{"compound": "aqueous oxidation of the Si-P bond of SiH2(OH)-PH2 (a cluster model of phosphorus-doped silicon) by H2O2 with F⁻", "system": "stepwise oxidation mechanism, with 3 additional explicit waters, etchant as a preformed complex at 1 M", "method": "LC-ωPBE-D3(BJ)/SMD//B3LYP-D4", "remark": "this method missed its lab check", "largest free energy barrier at 25 °C measured from the reactants or any preceding minimum [kJ/mol]": 100.0, "log10 of the pseudo-first-order Eyring rate constant per bond in s⁻¹ at 25 °C and 1 mol/L preassociated etchant": -4.7}